* one H sitting in an O vacancy of amorphous In-Sn oxide having In:Sn = 1:1, mean of the values at the individual sites: hybrid DFT (HSE06) (remark: a learned potential made the glass; not checked against measurements) lowest single-hop barrier (charge +1, from H on metal to a hydroxyl) 0.83 eV
* interstitial chlorine in amorphous gallium zinc oxide (Ga:Zn = 5:1), mean of the values at the individual sites: HSE06 (relaxed in HSE06) (remark: a learned potential made the glass; not checked against measurements; a lower hop is often missed; one hop doesn't show how mobile it is) lowest single-hop barrier (charge -1, Cl moves to another place) 1.24 eV
* one H sitting in an O vacancy of amorphous Ga-Sn oxide having Ga:Sn = 1:1, mean of the values at the individual sites: HISS (remark: a learned potential made the glass; not checked against measurements) lowest single-hop barrier (charge +1, from H on metal to a hydroxyl) 1.33 eV
* hydrogen interstitial (H_i) in a-In-Ga-Sn-O with In:Ga:Sn = 1:1:1, mean of the values at the individual sites: DFT (r2SCAN) (remark: a learned potential made the glass; not checked against measurements; in r2SCAN it would probably ionise first at some sites) lowest single-hop barrier (charge -1, H moves among the metals) 0.66 eV
* one H sitting in an O vacancy of amorphous Sn-Zn oxide having Sn:Zn = 2:1, mean of the values at the individual sites: DFT (r2SCAN) (remark: a learned potential made the glass; not checked against measurements) lowest single-hop barrier (charge +1, H moves among the metals) 1.85 eV
* oxygen interstitial (O_i) in a-In-Ga-Zn-O with In:Ga:Zn = 2:1:2, mean of the values at the individual sites: hybrid DFT (HSE06) (remark: a learned potential made the glass; not checked against measurements; it may sooner change its charge at most sites; a lower hop is often missed) lowest single-hop barrier (charge 0, the O-O bond passes to another pair of O) 1.43 eV
* F on O's site in amorphous InGaZnO4 of low density (4.75 g/cm³), mean over sites: DFT (r2SCAN) (remark: a learned potential made the glass; not checked against measurements; a lower hop is often missed; one hop doesn't show how mobile it is) lowest single-hop barrier (charge +1, F moves to another place) 1.62 eV
* interstitial N2 molecule in a-InGaZnO of composition In:Ga:Zn = 1:1:4, mean over sites beside voids: hybrid DFT (HSE06) (remark: a learned potential made the glass; not checked against measurements; a lower hop is often missed; one hop doesn't show how mobile it is) lowest single-hop barrier (charge 0, N2 moves to another place) 1.79 eV
* one H sitting in an O vacancy of amorphous Ga-Zn oxide having Ga:Zn = 2:1, average of 13 sites, each surrounded by 2 Ga + 1 Zn: hybrid DFT (HSE06) (remark: a learned potential made the glass; not checked against measurements) lowest single-hop barrier (charge +1, from H on metal to a hydroxyl) 1.34 eV